Simulation summary

PBEsol gives wurtzite Al0.75Sc0.25N with Ga on 33.3% of the cation sites (stress-free, one quasi-random Al20Ga16Sc12N48 cell, uniform polarization reversal through the layered hexagonal structure) (remark: the same calculation in r2SCAN+rVV10 missed its lab check; real films switch at far lower fields) an intrinsic coercive field from the maximum slope of the switching path, forward of 19.8 MV/cm and a theoretical intrinsic coercivity from the steepest slope of the polarization-reversal path, backward of 19.7 MV/cm.
r2SCAN gives Gd,Ta-codoped polar orthorhombic ZrO2 (Pca2₁) with 12.5% Gd and 12.5% Ta on the cation sites (stress-free, single Zr24Gd4Ta4O64 special quasirandom structure, collective polarization reversal through the Pbcm intermediate with oxygen crossing the cation planes) (remark: the same calculation in r2SCAN+rVV10 missed its lab check; real films switch at far lower fields) an intrinsic coercive field from the maximum slope of the switching path, forward of 14.1 MV/cm and a theoretical intrinsic coercivity from the steepest slope of the polarization-reversal path, backward of 14.7 MV/cm.
r2SCAN+rVV10 predicts that Pca2₁ HfO2 with 3.12% Ba on cation sites, compensated by vacancies on 1.56% of O sites ((111) film, +2% biaxial strain, Hf31BaO63 SQS cell, homogeneous polarization switching via the tetragonal phase) (remark: this method missed its lab check; the tetragonal structure is no minimum here, so the path may pass by others; real films switch at far lower fields) has an intrinsic coercive field from the maximum slope of the switching path, forward of 13.6 MV/cm and a theoretical intrinsic coercivity from the steepest slope of the polarization-reversal path, backward of 7.0 MV/cm.
r2SCAN+rVV10 predicts that Pca2₁ HfO2 with 3.12% Sr on cation sites, compensated by vacancies on 1.56% of O sites (film orientation (111), biaxial strain -3%, one Hf31SrO63 SQS, switching path: uniform, via Pbcm, oxygen through the cation planes) (remark: this method missed its lab check; real films switch at far lower fields) has an intrinsic coercive field from the maximum slope of the switching path, forward of 17.0 MV/cm and a theoretical intrinsic coercivity from the steepest slope of the polarization-reversal path, backward of 20.7 MV/cm.
r2SCAN+rVV10 predicts that wurtzite Al0.67Sc0.33N co-doped with Ti on 2.08% of cation sites and C on 2.08% of anion sites (σ = 0, Al31Sc16TiCN47 SQS (one configuration), homogeneous P reversal, wurtzite → h-BN-like → inverted wurtzite) (remark: this method missed its lab check; real films switch at far lower fields) has an intrinsic coercive field from the maximum slope of the switching path, forward of 11.9 MV/cm and a theoretical intrinsic coercivity from the steepest slope of the polarization-reversal path, backward of 11.5 MV/cm.
LDA gives Pca2₁ HfO2 with 12.5% B on cation sites, compensated by vacancies on 3.12% of O sites (stress-free, single Hf28B4O62 special quasirandom structure, collective polarization reversal through the Pbcm intermediate with oxygen crossing the cation planes) (remark: the same calculation in r2SCAN+rVV10 missed its lab check; real films switch at far lower fields) an intrinsic coercive field from the maximum slope of the switching path, forward of 40.4 MV/cm and a theoretical intrinsic coercivity from the steepest slope of the polarization-reversal path, backward of 47.5 MV/cm.
PBEsol predicts that wurtzite-structure AlN containing 4.17 at.% calcium and 4.17 at.% zirconium relative to total cations (σ = 0, Al44Ca2Zr2N48 SQS (one configuration), homogeneous P reversal, wurtzite → h-BN-like → inverted wurtzite) (remark: the same calculation in r2SCAN+rVV10 missed its lab check; real films switch at far lower fields) has an intrinsic coercive field from the maximum slope of the switching path, forward of 23.0 MV/cm and a theoretical intrinsic coercivity from the steepest slope of the polarization-reversal path, backward of 22.9 MV/cm.
LDA predicts that titanium-doped ZrO2 in the polar Pca2_1 phase, Ti on 9.38% of cation sites (σ = 0, Zr29Ti3O64 SQS (one configuration), homogeneous P reversal through P4_2/nmc) (remark: the same calculation in r2SCAN+rVV10 missed its lab check; real films switch at far lower fields) has an intrinsic coercive field from the maximum slope of the switching path, forward of 8.7 MV/cm and a theoretical intrinsic coercivity from the steepest slope of the polarization-reversal path, backward of 9.9 MV/cm.
LDA gives wurtzite GaN with Mg on 33.3% of the cation sites and Nb on 16.7% of the cation sites (stress-free, one quasi-random Ga24Mg16Nb8N48 cell, uniform polarization reversal through the layered hexagonal structure) (remark: the same calculation in r2SCAN+rVV10 missed its lab check; real films switch at far lower fields) an intrinsic coercive field from the maximum slope of the switching path, forward of 10.2 MV/cm and a theoretical intrinsic coercivity from the steepest slope of the polarization-reversal path, backward of 12.9 MV/cm.
LDA gives HfO2:Si (polar orthorhombic, Pca2_1) with Si on 6.25% of cation sites and 1.56% of O sites vacant, the vacancies uncompensated (σ = 0, Hf30Si2O63 SQS (one configuration), homogeneous P reversal through P4_2/nmc) (remark: the same calculation in r2SCAN+rVV10 missed its lab check; the tetragonal structure is distorted; real films switch at far lower fields) an intrinsic coercive field from the maximum slope of the switching path, forward of 14.0 MV/cm and a theoretical intrinsic coercivity from the steepest slope of the polarization-reversal path, backward of 13.3 MV/cm.
r2SCAN predicts that tin-doped ZrO2 in the polar Pca2_1 phase, Sn on 25% of cation sites (no applied stress, Zr24Sn8O64 quasirandom supercell (one configuration), homogeneous reversal via polar-spacer layer interchange) (remark: the same calculation in r2SCAN+rVV10 missed its lab check; real films switch at far lower fields) has an intrinsic coercive field from the maximum slope of the switching path, forward of 5.6 MV/cm and a theoretical intrinsic coercivity from the steepest slope of the polarization-reversal path, backward of 5.4 MV/cm.
PBEsol gives polar orthorhombic (Pca21) ZrO2 with Y on 6.25% of the cation sites and Ta on 6.25% of the cation sites ((001) film at 0% biaxial strain, one quasi-random Zr28Y2Ta2O64 cell, uniform polarization reversal through the tetragonal structure) (remark: the same calculation in r2SCAN+rVV10 missed its lab check; probably an upper bound; real films switch at far lower fields) an intrinsic coercive field from the maximum slope of the switching path, forward of 10.2 MV/cm and a theoretical intrinsic coercivity from the steepest slope of the polarization-reversal path, backward of 9.2 MV/cm.
r2SCAN predicts that Pca2₁ HfO2 with 3.12% Ca on cation sites, compensated by vacancies on 1.56% of O sites (film orientation (001), biaxial strain +2%, one Hf31CaO63 SQS, switching path: uniform, via Pbcm, oxygen through the cation planes) (remark: the same calculation in r2SCAN+rVV10 missed its lab check; real films switch at far lower fields) has an intrinsic coercive field from the maximum slope of the switching path, forward of 18.5 MV/cm and a theoretical intrinsic coercivity from the steepest slope of the polarization-reversal path, backward of 18.5 MV/cm.
r2SCAN predicts that Pca2₁ Hf0.5Zr0.5O2 with 6.25% La on cation sites, compensated by vacancies on 1.56% of O sites ((111) film, -2% biaxial strain, Hf15Zr15La2O63 SQS cell, homogeneous polarization switching via the tetragonal phase) (remark: the same calculation in r2SCAN+rVV10 missed its lab check; real films switch at far lower fields) has an intrinsic coercive field from the maximum slope of the switching path, forward of 6.8 MV/cm and a theoretical intrinsic coercivity from the steepest slope of the polarization-reversal path, backward of 3.7 MV/cm.
LDA gives polar orthorhombic (Pca21) HfO2 with Er on 6.25% of the cation sites and compensating vacancies on 1.56% of the O sites (stress-free, one quasi-random Hf30Er2O63 cell, uniform polarization reversal with oxygen crossing the cation planes, through Pbcm) (remark: the same calculation in r2SCAN+rVV10 missed its lab check; real films switch at far lower fields) an intrinsic coercive field from the maximum slope of the switching path, forward of 19.6 MV/cm and a theoretical intrinsic coercivity from the steepest slope of the polarization-reversal path, backward of 18.7 MV/cm.
r2SCAN+rVV10 gives wurtzite AlN doped with 4.17% In on the cation sites (σ = 0, Al46In2N48 SQS (one configuration), homogeneous P reversal, wurtzite → h-BN-like → inverted wurtzite) (remark: this method missed its lab check; real films switch at far lower fields) an intrinsic coercive field from the maximum slope of the switching path, forward of 33.1 MV/cm and a theoretical intrinsic coercivity from the steepest slope of the polarization-reversal path, backward of 33.1 MV/cm.
PBEsol predicts that titanium-doped HfO2 in the polar Pca2_1 phase, Ti on 6.25% of cation sites ((001) layer under equibiaxial strain of -2%, one Hf30Ti2O64 special quasi-random cell, domain-wall-free switching with interchange of spacer and polar sublayers) (remark: the same calculation in r2SCAN+rVV10 missed its lab check; real films switch at far lower fields) has an intrinsic coercive field from the maximum slope of the switching path, forward of 19.7 MV/cm and a theoretical intrinsic coercivity from the steepest slope of the polarization-reversal path, backward of 19.6 MV/cm.
r2SCAN+rVV10 predicts that wurtzite Al0.67Sc0.33N doped with 16.7% Ga on the cation sites (biaxially strained (+1%) (0001) film, single Al24Sc16Ga8N48 SQS, coherent polarization reversal through the layered hexagonal phase) (remark: this method missed its lab check; real films switch at far lower fields) has an intrinsic coercive field from the maximum slope of the switching path, forward of 20.0 MV/cm and a theoretical intrinsic coercivity from the steepest slope of the polarization-reversal path, backward of 20.0 MV/cm.
r2SCAN+rVV10 gives polar o-HfO2 (Pca21) with 12.5% Y on the cation sublattice, 3.12% compensating vacancies on the O sublattice and sequential dopant filling of neighboring cation planes normal to the a axis (homogeneous switching via polar/spacer layer exchange, stress-free Hf28Y4O62 cell) (remark: this method missed its lab check; real films switch at far lower fields) an intrinsic coercive field from the maximum slope of the switching path, forward of 9.7 MV/cm and a theoretical intrinsic coercivity from the steepest slope of the polarization-reversal path, backward of 8.8 MV/cm.
PBEsol predicts that Pca2₁ Hf0.5Zr0.5O2 with 12.5% Sc on cation sites, compensated by vacancies on 3.12% of O sites (stress-free, single Hf14Zr14Sc4O62 special quasirandom structure, collective polarization reversal through the Pbcm intermediate with oxygen crossing the cation planes) (remark: the same calculation in r2SCAN+rVV10 missed its lab check; real films switch at far lower fields) has an intrinsic coercive field from the maximum slope of the switching path, forward of 18.9 MV/cm and a theoretical intrinsic coercivity from the steepest slope of the polarization-reversal path, backward of 19.6 MV/cm.
r2SCAN predicts that wurtzite Al0.67Sc0.33N doped with 8.33% Ga on the cation sites (biaxially strained (0%) (0001) film, single Al28Sc16Ga4N48 SQS, coherent polarization reversal through the layered hexagonal phase) (remark: the same calculation in r2SCAN+rVV10 missed its lab check; real films switch at far lower fields) has an intrinsic coercive field from the maximum slope of the switching path, forward of 23.1 MV/cm and a theoretical intrinsic coercivity from the steepest slope of the polarization-reversal path, backward of 23.3 MV/cm.
r2SCAN+rVV10 gives silicon-doped HfO2 in the polar Pca2_1 phase, Si on 6.25% of cation sites ((111) layer under equibiaxial strain of +2%, one Hf30Si2O64 special quasi-random cell, domain-wall-free switching with interchange of spacer and polar sublayers) (remark: this method missed its lab check; the polar phase is strongly distorted; another path to the same state is lower; real films switch at far lower fields) an intrinsic coercive field from the maximum slope of the switching path, forward of 7.0 MV/cm and a theoretical intrinsic coercivity from the steepest slope of the polarization-reversal path, backward of 9.8 MV/cm.
LDA predicts that wurtzite GaN doped with 8.33% B on the cation sites (biaxially strained (+3%) (0001) film, single Ga44B4N48 SQS, coherent polarization reversal through the layered hexagonal phase) (remark: the same calculation in r2SCAN+rVV10 missed its lab check; real films switch at far lower fields) has an intrinsic coercive field from the maximum slope of the switching path, forward of 36.0 MV/cm and a theoretical intrinsic coercivity from the steepest slope of the polarization-reversal path, backward of 35.9 MV/cm.
LDA gives polar orthorhombic HfO2 whose cation sites are 6.25% Gd and 3.12% Ti, with 1.56% of the O sites vacant to compensate (stress-free, single Hf29Gd2TiO63 special quasirandom structure, collective polarization reversal through the Pbcm intermediate with oxygen crossing the cation planes) (remark: the same calculation in r2SCAN+rVV10 missed its lab check; real films switch at far lower fields) an intrinsic coercive field from the maximum slope of the switching path, forward of 17.5 MV/cm and a theoretical intrinsic coercivity from the steepest slope of the polarization-reversal path, backward of 19.2 MV/cm.
r2SCAN+rVV10 predicts that polar orthorhombic (Pca21) Hf0.5Zr0.5O2 with uncompensated vacancies on 3.12% of the O sites (stress-free, one quasi-random Hf16Zr16O62 cell, uniform polarization reversal through the tetragonal structure) (remark: this method missed its lab check; real films switch at far lower fields) has an intrinsic coercive field from the maximum slope of the switching path, forward of 14.8 MV/cm and a theoretical intrinsic coercivity from the steepest slope of the polarization-reversal path, backward of 15.0 MV/cm.
LDA gives orthorhombic Pca2₁ HfO2 (biaxial strain +1% in the (111) film plane, domain-wall-free polarization switching through the t-phase) (remark: the same calculation in r2SCAN+rVV10 missed its lab check; real films switch at far lower fields) an intrinsic coercive field from the maximum slope of the switching path, forward of 18.6 MV/cm and a theoretical intrinsic coercivity from the steepest slope of the polarization-reversal path, backward of 18.6 MV/cm.
PBEsol gives polar orthorhombic (Pca21) ZrO2 with Be on 3.12% of the cation sites and compensating vacancies on 1.56% of the O sites (stress-free, one quasi-random Zr31BeO63 cell, uniform polarization reversal through the tetragonal structure) (remark: the same calculation in r2SCAN+rVV10 missed its lab check; real films switch at far lower fields) an intrinsic coercive field from the maximum slope of the switching path, forward of 6.9 MV/cm and a theoretical intrinsic coercivity from the steepest slope of the polarization-reversal path, backward of 14.8 MV/cm.
PBEsol predicts that Pca2₁ Hf0.5Zr0.5O2 with 6.25% Ga on cation sites, compensated by vacancies on 1.56% of O sites (film orientation (111), biaxial strain +2%, one Hf15Zr15Ga2O63 SQS, switching path: uniform, via Pbcm, oxygen through the cation planes) (remark: the same calculation in r2SCAN+rVV10 missed its lab check; real films switch at far lower fields) has an intrinsic coercive field from the maximum slope of the switching path, forward of 16.1 MV/cm and a theoretical intrinsic coercivity from the steepest slope of the polarization-reversal path, backward of 16.0 MV/cm.
r2SCAN predicts that Pca2₁ Hf0.5Zr0.5O2 with 6.25% Fe on cation sites, compensated by vacancies on 1.56% of O sites (stress-free, single Hf15Zr15Fe2O63 special quasirandom structure, collective polarization reversal through the Pbcm intermediate with oxygen crossing the cation planes) (remark: the same calculation in r2SCAN+rVV10 missed its lab check; real films switch at far lower fields) has an intrinsic coercive field from the maximum slope of the switching path, forward of 15.0 MV/cm and a theoretical intrinsic coercivity from the steepest slope of the polarization-reversal path, backward of 14.9 MV/cm.
LDA gives Pca2₁ ZrO2 with 6.25% Bi on cation sites, compensated by vacancies on 1.56% of O sites (stress-free, single Zr30Bi2O63 special quasirandom structure, collective polarization reversal through the Pbcm intermediate with oxygen crossing the cation planes) (remark: the same calculation in r2SCAN+rVV10 missed its lab check; real films switch at far lower fields) an intrinsic coercive field from the maximum slope of the switching path, forward of 15.3 MV/cm and a theoretical intrinsic coercivity from the steepest slope of the polarization-reversal path, backward of 13.6 MV/cm.
PBEsol predicts that wurtzite-structure GaN containing 8.33 at.% zinc and 4.17 at.% tantalum relative to total cations (σ = 0, Ga42Zn4Ta2N48 SQS (one configuration), homogeneous P reversal, wurtzite → h-BN-like → inverted wurtzite) (remark: the same calculation in r2SCAN+rVV10 missed its lab check; real films switch at far lower fields) has an intrinsic coercive field from the maximum slope of the switching path, forward of 32.1 MV/cm and a theoretical intrinsic coercivity from the steepest slope of the polarization-reversal path, backward of 33.1 MV/cm.
r2SCAN+rVV10 predicts that wurtzite GaN doped with 4.17% Y on the cation sites (σ = 0, Ga46Y2N48 SQS (one configuration), homogeneous P reversal, wurtzite → h-BN-like → inverted wurtzite) (remark: this method missed its lab check; real films switch at far lower fields) has an intrinsic coercive field from the maximum slope of the switching path, forward of 38.8 MV/cm and a theoretical intrinsic coercivity from the steepest slope of the polarization-reversal path, backward of 38.6 MV/cm.